Simulation summary

MgHg3STe3 (Amm2) / N12 / formation energy: -0.2 eV/atom
AgGe2Te3 (C2/m), C2/m order / DFT-PBEsol / formation energy: -0.1 eV/atom
Ni9InSn2 (P4/mmm) / DFT-PBEsol / formation energy: -0.2 eV/atom
Mg2Hg2STe3 (P3m1) / MACE-MPA-0+D3(BJ) (machine-learned potential) / formation energy: -0.5 eV/atom
thorium nitride fluoride (ThNF) (R-3m) / SevenNet-0 (machine-learned potential) / formation energy: -2.9 eV/atom
NdRu2CP (Cmcm) / SevenNet-0 (machine-learned potential) / formation energy: -0.7 eV/atom
sulphur dioxide (SO2) (P21) / HSE06+D3(BJ) (remark: doubtful: it includes the strain energy of another functional's geometry) / formation energy: -1.1 eV/atom
RbPbP (P63mc) / PET-MAD-S 1.6+D3(BJ) (machine-learned potential) / formation energy: -0.4 eV/atom